First-principles data

1. Pt<sub>3</sub>Ti<sub>5</sub> in P-4m2, platinum-site gold (12-fold site), 1 in every 12 substituted: DFT-HSE06 average DOS within approximately ±0.4 eV of the Fermi level 0.498 states/eV per atom
2. pyrite-type PdSe<sub>2</sub>, palladium-site lutetium, 1 in every 8 substituted: DFT-PBEsol energy of substitution -2.05 eV
3. CdCu<sub>2</sub>GeS<sub>2</sub>Te<sub>2</sub> in C2, tellurium-site chlorine, 1 in every 8 substituted: DFT-HSE06 calculated largest energy gap near the Fermi level 0.989 eV, calculated HOMO-LUMO energy gap ΔE<sub>HL</sub> 0.000 eV
4. thortveitite-type As<sub>2</sub>Ca<sub>2</sub>O<sub>7</sub> in C2/m, arsenic-site germanium, 1 in every 6 substituted: DFT-HSE06 (remark: doubtful: two programs disagree under PBEsol) energy of substitution 1.40 eV
5. GaAlAs2 in P-3m1, Zn substituting for Ga, 1 in 9: optB88-vdW (remark: doubtful) average DOS within approximately ±0.4 eV of the Fermi level 0.395 states/eV per atom
6. Al<sub>5</sub>Pd in I4/mcm, aluminum-site tin (9-fold site), 1 in every 40 substituted: optB88-vdW (remark: doubtful: it includes the strain energy of another functional's geometry) energy of substitution 0.48 eV
7. HfS<sub>2</sub>Se<sub>2</sub>Zr in Cm, ultrathin sheet, 1L nanosheet: sX-LDA (remark: doubtful) IP 6.45 eV
8. Ta2VO6 in C2/m, (010) surface, 3.7 Å film: DFT-PBEsol magnetic moment 0.33 μB per atom
9. Bi<sub>2</sub>S<sub>4</sub>Sb<sub>4</sub>Te<sub>5</sub> in Cm, ultrathin sheet, 1L nanosheet: r²SCAN+D3(BJ) nearest-neighbor distance averaged over all atoms 2.826 Å, distance between the outermost atomic planes 7.359 Å, a-axis lattice constant 4.141 Å, lattice parameter b 21.48 Å
10. Hg<sub>2</sub>MgS<sub>5</sub>Zn<sub>2</sub> in R3m, neutral sulfur vacancy (site 1 of 5), supercell size: 30 atoms, reference: pure elements: WC (remark: doubtful: it includes the strain energy of another functional's geometry) formation enthalpy 2.85 eV
11. B<sub>4</sub>H<sub>16</sub>LiY in P-42m, neutral boron vacancy, calculated in a cell of 44 atoms: HSE06+D3(BJ) calculated largest energy gap near the Fermi level 4.580 eV, calculated HOMO-LUMO energy gap ΔE<sub>HL</sub> 1.620 eV, net magnetic moment of the simulation cell (spin only) 1 μB, largest local spin magnetic moment μ<sub>spin</sub> 0.381 μB
12. PbSe<sub>2</sub>Sn, neutral lead on the tin site in a sheet, calculated in a cell of 36 atoms: DFT-HSE06 (remark: doubtful) EA 4.81 eV
13. GaRh<sub>6</sub>V in P4/mmm, rhodium-site iridium (next to 8 Rh and 4 V), 1 in every 24 substituted: DFT-r2SCAN average DOS within approximately ±0.4 eV of the Fermi level 0.824 states/eV per atom
14. Ti5InBi2 in I4/mcm, (101) surface, 12.0 Å film: DFT (LDA) (remark: doubtful: it includes the strain energy of another functional's geometry) surface energy per unit area 1.46 J/m2
15. S<sub>2</sub>Zr<sub>5</sub> (001) surface in C2/c, 9.6 Å thick layer: DFT-HSE06 average DOS within approximately ±0.2 eV of the Fermi level 0.662 states/eV per atom
16. AlGa<sub>3</sub>P<sub>2</sub>Sb<sub>2</sub> in R3m, gallium-site cadmium (site 1 of 3), 1 in every 12 substituted: HISS average DOS within approximately ±0.4 eV of the Fermi level 0.096 states/eV per atom
17. T′-CuLa<sub>2</sub>O<sub>4</sub>, copper-site selenium, 1 in every 5 substituted: DFT-r2SCAN energy of substitution 0.74 eV
18. LaNi<sub>7</sub>Y in R3m: DFT-PBEsol average DOS within approximately ±0.4 eV of the Fermi level 1.007 states/eV per atom, spin polarization near the Fermi level -15.20 %, largest local spin magnetic moment μ<sub>spin</sub> 0.289 μB, mixing energy relative to Y<sub>2</sub>Ni<sub>7</sub> and La<sub>2</sub>Ni<sub>7</sub> in the R-3m structure 9.694 meV atom⁻¹
19. Co<sub>2</sub>MnTa in Fm-3m: DFT-HSE06 magnetic moment 1.50 μB per atom
20. Ag<sub>6</sub>Cu (11-20) surface in R-3, 3.7 Å thick layer: r²SCAN+rVV10 average DOS within approximately ±0.2 eV of the Fermi level 0.279 states/eV per atom
21. V3Cu2 in I4/mmm, Zn substituting for Cu, 1 in 10: DFT-HSE06 (remark: doubtful: it includes the strain energy of another functional's geometry) energy of substitution -0.21 eV
22. face-centered cubic Rh (001) surface, 9.4 Å thick layer: DFT (LDA) (remark: doubtful: it includes the strain energy of another functional's geometry) surface energy per unit area 3.03 J/m2
23. HfPtAl in P-62c, neutral Pt vacancy (10-fold site), 36-atom cell: r²SCAN+D3(BJ)-ATM average DOS within approximately ±0.4 eV of the Fermi level 0.392 states/eV per atom
24. delafossite CuGaO<sub>2</sub>, gallium-site vanadium, 25% V-doped: TASK net magnetic moment of the simulation cell (spin only) 2 μB, largest local spin magnetic moment μ<sub>spin</sub> 1.925 μB
25. Cd4ZnS4Se in Imm2, Hg substituting for Cd (site 4 of 4), 1 in 12: DFT-HSE06 energy of substitution 1.08 eV
26. CaN<sub>6</sub>Zr<sub>5</sub> in C2/m: r²SCAN+SOC (remark: doubtful: it includes the strain energy of another functional's geometry) E<sub>form</sub> -1.89 eV atom⁻¹
27. CaCu<sub>6</sub>Mg<sub>6</sub> in C2/m, neutral copper vacancy (site 2 of 2), calculated in a cell of 26 atoms: DFT (LDA) average DOS within approximately ±0.4 eV of the Fermi level 0.425 states/eV per atom
28. ScTiIr, (001) film, about 8 Å thick (on the ordered crystal's own axes): EV93 calculated energy gap 0.00 eV
29. cesium potassium rubidium sulfide Cs3KRb2S6 in Imm2: DFT-PBEsol bulk elastic modulus 15 GPa
30. Ba<sub>2</sub>CrO<sub>6</sub>Zr in I4/mmm, neutral native chromium interstitial, calculated in a cell of 30 atoms: DFT-r2SCAN average DOS within approximately ±0.4 eV of the Fermi level 0.241 states/eV per atom, spin polarization near the Fermi level 100 %, net magnetic moment of the simulation cell (spin only) 12 μB
31. pyrite CuS<sub>2</sub>: DFT-PBEsol average DOS within approximately ±0.4 eV of the Fermi level 0.491 states/eV per atom
32. Ag<sub>2</sub>ScZn (110) surface in Cmcm, 10.2 Å thick layer: PET-OMat-S (machine-learned potential) surface energy per unit area 0.98 J/m2